formula & space group & system & functional & remark & result \\
\hline
PbCd$_{5}$S$_{2}$Se$_{4}$ & Cm, #8 & - & r²SCAN & - & volume 29 Å³ per atom \\
4H-germanium & P6$_{3}$/mmc, #194 & - & LDA & - & theoretical band gap 0.0 eV \\
YInAlGaO$_{6}$ & R3, #146 & - & HSE06@PBE & - & theoretical smallest direct gap 4.562 eV \\
WMo$_{3}$S$_{6}$Se$_{2}$ & Cm, #8 & at 6 GPa & PBE+D3(BJ) & - & volume 17 Å³ per atom \\
Cs$_{2}$SnBr$_{2}$I$_{4}$ & Imm2, #44 & -1.6% uniaxial strain along [001] & PBE & - & longest distance from Cs to its first shell of neighbours 4.245 Å; mean transverse strain 0.439 % \\
NiFe & Pm$\bar{3}$m, #221 & - & r²SCAN & doubtful: it includes the strain energy of another functional's geometry & energy relative to the C2/m structure 57.13 meV/atom \\
CdZnO$_{2}$ & P3m1, #156 & - & PBE & - & theoretical band gap 0.0 eV \\
Ba4P2FCl & C2/m & -0.5% biaxial strain in the (010) plane & PET-MAD-S 1.6 (machine-learned potential) & - & energy relative to the unstrained cell 0.293 meV/atom; mean in-plane stress, positive in tension -0.284 GPa \\
InGaS2 & - & sheet & PBEsol+D3(BJ) & - & mean in-plane Young's modulus of the sheet 67.48 N/m \\
Bi$_{2}$Sb$_{2}$SeTe$_{5}$ & R3m, #160 & -2.25% biaxial strain in the (0001) plane & PBE+D3(BJ) & - & lattice constant a 4.189 Å; lattice constant c 61.06 Å; density 7.402 g/cm³; mean distance to the nearest neighbour 3.020 Å; shortest distance from Se to its first shell of neighbours 2.994 Å; longest distance from Se to its first shell of neighbours 3.059 Å \\
BiSb$_{3}$Se$_{2}$Te$_{4}$ & Pm, #6 & - & PBE+D3(BJ) & - & formation energy -0.2 eV per atom \\
Ta$_{6}$CN$_{2}$ & P$\bar{3}$1c, #163 & - & PBE & - & density of states within about 0.4 eV of the Fermi level 0.312 states/eV per atom; energy relative to the P312 order 0.173 meV/atom \\
MgInAlO4 & R3m & - & PBE+rVV10L & - & theoretical band gap 2.4 eV \\
TaCrN$_{2}$ & P4/mmm, #123 & +3% biaxial strain in the (001) plane & PBEsol & - & volume 10 Å³ per atom \\
ErSmTa$_{2}$Co$_{22}$ & Cm, #8 & - & PBE & - & volume 13 Å³ per atom \\
YCo$_{4}$B & P6/mmm, #191 & no spin & PBE & - & density of states within about 0.4 eV of the Fermi level 1.488 states/eV per atom; energy relative to the ferromagnetic start 61.46 meV per Co atom \\